{"compound": "Sc3Ru2Co", "space_group": "C2/m", "system": "Fe substituting for Ru, 1 in 8", "method": "HSE12s", "spin polarization P close to the Fermi level [%]": -24.76, "maximum local spin moment [μB]": 3.491}
{"compound": "ErCoIn5", "space_group": "P4/mmm", "system": "manganese incorporated on the cobalt sublattice, 1 of 4 replaced", "method": "DFT (PBEsol)", "spin polarization P close to the Fermi level [%]": -65.48, "net spin magnetic moment per cell [μB]": 11.93, "maximum local spin moment [μB]": 2.704}
{"compound": "CePdIn4(110)", "space_group": "Cmcm", "system": "4.4 Å thin film", "method": "BEEF-vdW", "remark": "doubtful: differences from other cells or methods may come from unequal k-meshes, smearings or other settings", "spin polarization P close to the Fermi level [%]": 72.26}
{"compound": "VRh", "space_group": "P4/mmm", "system": "Ru substituting for V, 1 in 16", "method": "r2SCAN+rVV10", "spin polarization P close to the Fermi level [%]": 3.15, "net spin magnetic moment per cell [μB]": 1.399, "maximum local spin moment [μB]": 0.968}
{"compound": "Zr10FeSb5", "space_group": "C2", "system": "Ti substituting for Zr (6-fold site), 1 in 20", "method": "HSE12s", "remark": "doubtful: the cells may be in different spin or electronic states, so their differences needn't come from the stated change", "spin polarization P close to the Fermi level [%]": -2.57, "net spin magnetic moment per cell [μB]": 5.932}
{"compound": "Ti3Ag2Al", "space_group": "P4/mmm", "method": "HSEsol", "spin polarization P close to the Fermi level [%]": 9.23, "maximum local spin moment [μB]": 0.993}
{"compound": "FePt2Ni", "space_group": "P4mm", "system": "manganese incorporated on the iron sublattice, 1 of 8 replaced", "method": "DFT (r2SCAN)", "spin polarization P close to the Fermi level [%]": -48.06, "maximum local spin moment [μB]": 3.878}
{"compound": "FePt2Ga(100)", "space_group": "I4/mmm", "system": "3.9 Å thin film", "method": "hybrid DFT (HSE06)", "remark": "doubtful: the cells may be in different spin or electronic states, so their differences needn't come from the stated change", "spin polarization P close to the Fermi level [%]": -6.84, "maximum local spin moment [μB]": 3.544}